Simulation summary

Formula & Symmetry & Case & Functional & Result \\
\hline
HfOsGa$_{2}$ & Cmcm, #63 & - & r²SCAN & formation energy per atom -0.35 eV/atom \\
fluorite-type lutetium dihydride & Fm-3m, #225 & - & r²SCAN & bulk elastic modulus 97 GPa \\
Hf$_{3}$Ta$_{2}$Si$_{3}$ & P6$_{3}$/mcm, #193 & - & GGA-PBE & net spin moment 0.00 μB per atom \\
K$_{3}$Ag$_{3}$Sb$_{2}$ & R-3m, #166 & - & HSE & calculated VBM–CBM gap 1.79 eV \\
LiFeAlH$_{6}$ & F-43m, #216 & - & r²SCAN & crystal density 2.91 g/cm^3; decomposition energy (negative if stable) 45 meV/atom; cohesive energy 2.84 eV/atom \\
LiBe$_{4}$PSe$_{3}$ & P3m1, #156 & - & r²SCAN & formation energy per atom -0.69 eV/atom \\
Li$_{4}$CuZnO$_{4}$ & Pmm2, #25 & - & r²SCAN & crystal density 3.86 g/cm^3; decomposition energy (negative if stable) 56 meV/atom; cohesive energy 3.96 eV/atom \\
Cs$_{2}$PtO$_{2}$ & Immm, #71 & NM calculation & r²SCAN & bulk elastic modulus 60 GPa \\